Simulation summary

* 4H-SiC, substitutional S impurity at the Si site, 4H polytype, charge 0, Cs symmetry, local vibrational mode: the 2nd highest of 4 found about its light atoms, mostly of atoms other than the defect's S, in a phonon gap: PBEsol at r2SCAN's lattice (remark: its lab check passed, but had no case like this) harmonic wavenumber 698 cm-1
* β-Si<sub>3</sub>N<sub>4</sub>(0001) with surface densities of 6.0 nm⁻² for NH<sub>2</sub> and 6.0 nm⁻² for NH, band of the N-H stretch of weakly hydrogen-bonded NH bonded to two Si (one mode per cell) at the reacting site before the step N-H* + Ru(EtCp)(dmpd) → N-Ru(EtCp)* + Hdmpd (dmpd = 2,4-dimethylpentadienyl), 1.5 nm² cell: DFT-PBEsol (remark: such values missed their lab check in r2SCAN+rVV10) harmonic wavenumber 3162 cm-1
* bare monoclinic ZrO<sub>2</sub> (-111) slab, band of the antisymmetric C-H stretch of CH3 bonded to Si (6 modes per cell) at the reacting site after the step SiMe3(NMe2) → SiMe3* + NMe2*, 1.3 nm² cell: rev-vdW-DF2 (remark: such values missed their lab check in r2SCAN+rVV10; the product may have lower forms) harmonic wavenumber (intensity-weighted mean) 3003 cm-1
* hydroxylated alpha-Al<sub>2</sub>O<sub>3</sub> (0001) carrying 15.3 × 10¹⁴ bridging OH/cm², band of the symmetric Ru-C stretch of C bonded to O and Ru (mixed with the skeletal bend at C bonded to O and Ru; one mode per cell) at the reacting site after the step Ru(chd)(CO)3 → Ru(chd)(CO)2* + CO (chd = 1,3-cyclohexadiene), 1.4 nm² cell: DFT-PBEsol (remark: such values missed their lab check in r2SCAN+rVV10; the product may have lower forms) harmonic wavenumber 483 cm-1
* hydroxylated monoclinic HfO2(001), with 7.6 bridging OH per nm², band of the antisymmetric Hf-O stretch of OH bonded to two Hf (one mode per cell) at the reacting site after the step O-H* + O-MoO2Cl* → (O)2MoO2* + HCl (earlier: MoO2Cl2 binds at O-H and loses Cl as HCl), 1.1 nm² cell: DFT-PBEsol (remark: such values missed their lab check in r2SCAN+rVV10; the product may have lower forms; less sure, as it couples to atoms that were held) harmonic wavenumber 595 cm-1
* zinc-blende InP, P self-interstitial, charge -1, C2 symmetry, local vibrational mode: the 2nd highest of 4 found about its light atoms: RPBE at r2SCAN's lattice (remark: may depend on the cell's size and k-points) harmonic wavenumber 375 cm-1
* bare Mo(110), band of the umbrella of CH3 bonded to Si (one mode per cell) at the reacting site after the step SiMe3(NMe2) → SiMe3* + NMe2*, 1.1 nm² cell: DFT-PBEsol (remark: such values missed their lab check in r2SCAN+rVV10; the product may have lower forms) harmonic wavenumber 1171 cm-1
* p(2×2)-O on Ir(111) at a quarter monolayer in fcc hollows, band of the bend of CH bonded to two C and Ru (mixed with the C-C stretch of CH bonded to two C and Ru; the 4th highest in wavenumber of 6 such; 2 modes per cell) at the reacting site after the step RuCp2 → Ru(C5H5)* + C5H5*, 1.0 nm² cell: rev-vdW-DF2 (remark: such values missed their lab check in r2SCAN+rVV10; the product may have lower forms) harmonic wavenumber (intensity-weighted mean) 988 cm-1
* amorphous SiO2 with 4.1 OH per nm², gain peak (mostly the antisymmetric deformation of CH3 bonded to O) in the infrared difference spectrum (after less before, reacting groups only, field normal to the surface, 20 cm-1 line width) of the step O-H* + O-Hf(OMe)3* → (O)2Hf(OMe)2* + MeOH (earlier: Hf(OMe)4 monomer binds at O-H and loses OMe as MeOH), 1.5 nm² cell: r2SCAN+rVV10 (remark: such values missed their lab check in r2SCAN+rVV10; one small patch, and a learned potential made the glass; the product may have lower forms) harmonic wavenumber 1502 cm-1
* bare Si<sub>0.5</sub>Ge<sub>0.5</sub>(001)-2×1, band of the umbrella of CH3 bonded to Si (one mode per cell) at the reacting site after the step SiH3CH3(g) → SiH2CH3* + H* (at the two atoms of one dimer (bare Si and bare Si)), 2.5 nm² cell: rev-vdW-DF2 (remark: the product may have lower forms) harmonic wavenumber 1233 cm-1
* wurtzite AlN (space group P63mc), Ca on Al's site next to Si on Al's site, charge +1, C1 symmetry, local vibrational mode: the only one, mainly a stretch of N-Si: RPBE at r2SCAN's lattice (remark: may lie within the host's longitudinal optical band) harmonic wavenumber 905 cm-1
* bare Al(111), gain peak (mostly the antisymmetric C-H stretch of CH3 bonded to N; the 5th highest in wavenumber of 5 such) in the infrared difference spectrum (after less before, reacting groups only, field normal to the surface, 20 cm-1 line width) of the step Hf(NMe2)4 → Hf(NMe2)3* + NMe2*, 1.1 nm² cell: r2SCAN+rVV10 (remark: such values missed their lab check in r2SCAN+rVV10; the product may have lower forms) harmonic wavenumber 2966 cm-1